DFT results

Crystal	Symmetry	Case	Theory	Result
monoclinic FeTi2Si2	C2/m	(010) slab, 3.7 Å film	PBEsol+DMFT	largest local d moment surviving at long times in the paramagnet 0.331 μ_B; largest instantaneous d-shell magnetic moment 1.788 μ_B; quasiparticle mass renormalisation 1.262
monoclinic VP4	C2/m	-	PBEsol+DMFT	largest local d moment surviving at long times in the paramagnet 0.478 μ_B; largest instantaneous d-shell magnetic moment 1.899 μ_B; quasiparticle mass renormalisation 1.470
cubic TaMnRuGa	F-43m	-	PBEsol+DMFT	largest local d moment surviving at long times in the paramagnet 1.097 μ_B; largest instantaneous d-shell magnetic moment 2.159 μ_B
triclinic HfTa2Nb5N8	P1	-	PBEsol+DMFT	largest local d moment surviving at long times in the paramagnet 0.057 μ_B; largest instantaneous d-shell magnetic moment 1.570 μ_B